1. low-density amorphous InGaZnO4 (4.75 g/cm³), O atom (neighbours In at 2.13 Å (which has 4 O), In at 2.13 Å (5 O), Zn at 2.17 Å (4 O), In at 2.27 Å (5 O); 2.28 Å from the defect) at an O vacancy (charge +2; the missing O was bonded to 3 In and 1 Ga; nearest metals In at 2.4 Å, In at 2.6 Å, Ga at 2.7 Å, In at 3.0 Å and Zn at 3.6 Å): LAK on r2SCAN geometries (remark: such values missed their lab check; a learned potential made the glass; the structure isn't a minimum in HSE06; includes a lasting rearrangement of the glass) ¹⁷O quadrupolar coupling constant C_Q 2.50 MHz, η (EFG) 0.72